When monoclinic C3 Ta2 Y2 in No. 12 is calculated with r2SCAN meta-GGA, the a-axis lattice constant is 11.73 Å, the unit cell dimension b is 3.388 Å, the c lattice constant is 5.785 Å, the calculated density is 8.783 g/cc, the nearest-neighbor distance averaged over all atoms is 2.244 Å and the angle between the a and c axes of the conventional cell is 108.7 deg.
When a neutral vacancy on the Ru sublattice ($\mathrm{V_{Ru}}$) (site 2 of 2) in orthorhombic Al6 Co1 Rh2 Ru3 in No. 65 (36-atom cell) is calculated with r2SCAN+rVV10, the density of states N(E) averaged over approximately E$_{F}$ ± 0.4 eV is 0.419 states/eV per atom.
We ran optB88-vdW on Hf3Zr3CN5 in Pmm2 and found that its density of states N(E) averaged over approximately E$_{F}$ ± 0.4 eV is 0.273 states/eV per atom.
When the rhombohedral Ag2 C1 Sc2 (11$\bar{2}$0) surface in No. 166 (9.7 Å film) is calculated with r2SCAN meta-GGA, the work function φ is 2.99 eV.
When the tetragonal Cu1 O1 P1 U1 (100) surface in No. 129 (3.7 Å film) is calculated with PBEsol+SOC (remark: doubtful: the cells may be in different spin or electronic states, so their differences needn't come from the stated change), the magnetization M is 0.42 μB/atom.
We ran optB88-vdW on a neutral Ga antisite on the Te site ($\mathrm{Ga_{Te}}$) in triclinic Al1 Ga1 Mg1 Se3 Te1 in No. 1 (35-atom cell) and found that its total magnetization of the cell is 0.999 μB and its highest spin moment of any atom is 0.197 μB.
When Ti-site Lu ($\mathrm{Lu_{Ti}}$) in C15 TiCr$_{2}$ (1 in 8) is calculated with DFT (PBEsol), the substitution energy is 1.50 eV.
When Ga-site Hf ($\mathrm{Hf_{Ga}}$) in chalcopyrite CuGaSe$_{2}$ (25% Hf) is calculated with r2SCAN meta-GGA, the a-axis lattice constant is 5.626 Å, the c lattice constant is 11.42 Å, the average distance from the dopant site to its 4 nearest neighbors is 2.543 Å and the change in cell volume per atom is 3.472 %.
When a film with its surfaces parallel to the (100) planes of Al1 Co2 Ti1 (about 9 Å thick (on the ordered crystal's own axes), with Ga for the outermost Al) is calculated with r2SCAN meta-GGA (remark: doubtful: the cells may be in different spin or electronic states, so their differences needn't come from the stated change), the magnetization M is 0.30 μB/atom.
We ran PET-OMat-S (machine-learned potential) on a neutral vacancy on the S sublattice ($\mathrm{v_{S}}$) in hexagonal N2 S2 Si1 V2 in No. 187 (28-atom cell, from the pure elements) and found that its energy of formation is 2.06 eV.
We ran HSE03 on the 4H-Ag (11$\bar{2}$0) surface in No. 194 (5.7 Å film) and found that its calculated electronic band gap is 0.00 eV. In the lab, bulk Ag (Fm-3m) shows a band gap of 0 eV (a metal, no gap).
When rhombohedral Ba2 Ni1 P1 in No. 160 is calculated with r2SCAN meta-GGA, the density of states N(E) averaged over approximately E$_{F}$ ± 0.2 eV is 0.633 states/eV per atom and the average band velocity magnitude at E$_{F}$ is 3.659 10⁵ m/s.
When the tetragonal Mg4 Pt2 Y1 (001) surface in No. 136 (8.9 Å film) is calculated with r2SCAN meta-GGA, the nearest-neighbor distance averaged over all atoms is 2.675 Å, the extent of the slab's atomic coordinates along the surface normal is 6.732 Å and the smallest interatomic separation is 2.587 Å.
When a film with its surfaces parallel to the (0001) planes of Co1 Pd1 (about 8 Å thick ({111} on the underlying cubic axes), with Ru for the outermost Pd) is calculated with PBEsol+SOC, the calculated electronic band gap is 0.00 eV.
We ran DFT (PBEsol) on a neutral Mn antisite on the Sc site ($\mathrm{Mn_{Sc}}$) in monoclinic Mn1 Ni2 Sc2 in No. 12 (30-atom cell) and found that its density of states N(E) averaged over approximately E$_{F}$ ± 0.4 eV is 0.945 states/eV per atom, its near-E$_{F}$ spin polarization is -3.58 %, its total magnetization of the cell is 3.955 μB and its highest spin moment of any atom is 3.706 μB.
We ran DFT (PBEsol) on trigonal Mg1 Pb3 Se6 Sn2 in No. 156 and found that its compression modulus is 56 GPa.